{"formula": "HfMoO4", "sg": "I41/amd", "case": "Bi substituting for Mo, 1 in 4", "xc": "r2SCAN0", "calculated width of the largest electronic gap close to EF [eV]": 2.452, "calculated energy of the lowest unoccupied state relative to the highest occupied state [eV]": 0.000, "net spin magnetic moment per cell [Bohr magnetons]": 5, "highest spin magnetic moment among all atomic sites [Bohr magnetons]": 1.369}
{"formula": "orthorhombic Ta2Sr2O7", "sg": "Cmcm, No. 63", "case": "Br substitutional on O (site 4 of 5), 1-in-28 replacement", "xc": "r2SCAN", "cell length a [Å]": 3.954, "length of lattice vector b [Å]": 27.67, "length of lattice vector c [Å]": 5.782, "mean dopant-site bond length (CN = 2) [Å]": 2.724, "relative change in mean atomic volume [%]": 2.511}